DFT results

According to B2GP-PLYP-D3(BJ)//ωB97X-D3(BJ), the reaction LaOF(g) → LaF(g) + O(g) (remark: not checked against measurements) has a bond dissociation energy at 0 K of 7.27 eV.